A neutral P-on-W antisite in TaNbWP3 (space group P3m1) (24-atom cell, from the pure elements) was studied in LAK (remark: doubtful: it includes the strain energy of another functional's geometry), where its formation energy equals 3.60 eV.